| compound | symmetry | functional | result |
|---|---|---|---|
| AuHfNZr₂ | P4/mmm | r2SCAN | real relative permittivity (n² − k²) at 633 nm 9.0; Im(ε) at 633 nm 22 |
| MoSe₂Te₂W | P3m1 | r2SCAN+rVV10 | Te 5p orbital occupancy per atom 4.1; VBM-referenced center of mass of the occupied Te 5p partial DOS -3.72 eV; Se 4p orbital occupancy per atom 4.2; VBM-referenced center of mass of the occupied Se 4p partial DOS -3.70 eV |